Simulation summary

According to GGA-PBE, HfZrTiN3 in P3m1 (+0.5% biaxial strain in the (0001) plane) has a DOS within ~0.2 eV of EF of 0.343 states/eV per atom.